Calculated properties

[PET-OMat-S (machine-learned potential)] FeZn2Al3Ga3 in P-62m (remark: doubtful: the cell and its end members may not have kept one structure): ΔE_mix vs. P-62m FeZn2Al6 and P-62m FeZn2Ga6 = -7.932 meV per atom
[PET-OMat-S (machine-learned potential)] FeZn2Al4Ga2 in Amm2 (remark: doubtful: the cell and its end members may not have kept one structure): ΔE_mix vs. P-62m FeZn2Al6 and P-62m FeZn2Ga6 = -4.824 meV per atom